Calculated properties

amorphous InGaZnO4 (a-InGaZnO4), Zn atom (bonded to 4 O; 2.27 Å from the defect) at an O vacancy holding one H (charge +1; as H on metal; the missing O was bonded to 1 Ga and 2 Zn; nearest metals Ga at 1.7 Å, Zn at 2.2 Å, Zn at 2.3 Å, Ga at 3.2 Å and Ga at 3.4 Å) by LAK on r2SCAN geometries (remark: such values missed their lab check; a learned potential made the glass; the sign means little, as η is near 1) => QCC C_Q for Zn-67 41.1 MHz